{"compound": "Mg2LaZn2Sn2", "system": "thin film exposing the (11-20) face, about 9 Å thick (on the ordered crystal's own axes)", "method": "SOGGA", "calculated bandgap energy [eV]": 0.00}
{"compound": "Ir4CuAuZn6", "space_group": "#12", "method": "DFT-HSE06", "calculated bandgap energy [eV]": 0.00}
{"compound": "Y2RhNiAl", "system": "thin film exposing the (100) face, about 8 Å thick (on the ordered crystal's own axes), with In for the outermost Al", "method": "DFT-HSE06", "calculated bandgap energy [eV]": 0.00}
{"compound": "ordered Cd0.5Hg0.5Te(11-20) surface", "space_group": "#156", "system": "11.5 Å film", "method": "r²SCAN+rVV10", "calculated bandgap energy [eV]": 1.21}
{"compound": "ordered Sr0.8Ca0.2O(110) surface", "space_group": "#87", "system": "11.3 Å film", "method": "DFT-HSE06", "calculated bandgap energy [eV]": 3.31}
{"compound": "Hf2ZnIn", "system": "thin film exposing the (110) face, about 8 Å thick", "method": "HISS+SOC", "calculated bandgap energy [eV]": 0.00}
{"compound": "In4AlP4Sb", "space_group": "#8", "method": "HLE17", "calculated bandgap energy [eV]": 0.00}
{"compound": "YMoO3", "space_group": "Pnma", "system": "(100) surface, 11.8 Å film", "method": "DFT-r2SCAN", "remark": "not the ground state", "calculated bandgap energy [eV]": 0.37}
{"compound": "Zr2CuZn6", "space_group": "P-3m1", "system": "(10-10) surface, 9.3 Å film", "method": "DFT-r2SCAN", "calculated bandgap energy [eV]": 0.00}
{"compound": "SnC", "space_group": "#10", "method": "DFT-HSE06", "remark": "doubtful", "calculated bandgap energy [eV]": 0.21}
{"compound": "TiTaNb2C3(11-20) surface", "space_group": "#160", "system": "6.2 Å film", "method": "DFT-HSE06", "calculated bandgap energy [eV]": 0.00}
{"compound": "Y2Cu2Ga", "space_group": "#15", "method": "DFT-HSE06", "calculated bandgap energy [eV]": 0.00}